Computed values

GFN1-xTB (tight binding) predicts that PbSi5C6 (Cm, No. 8) has a calculated Eg of 1.7 eV.
GGA-PBE gives TaMo2N3 (R32) a density of states within about 0.4 eV of the Fermi energy of 0.506 states/eV per atom.